First-principles data

Crystal  Symmetry  Functional  Remark  Orientationally averaged effective hole mass (harmonic average) [m₀]
Tl<sub>2</sub>AsF<sub>5</sub>  I4mm  SCAN+rVV10  -  3.465
In<sub>3</sub>Al<sub>2</sub>P<sub>5</sub>  I-4m2  TASK  -  0.315
PtCl3I  C2/m  TASK  doubtful  4.122
MgGaAlSe<sub>2</sub>Te<sub>2</sub>  C2  LMBJ  doubtful  1.014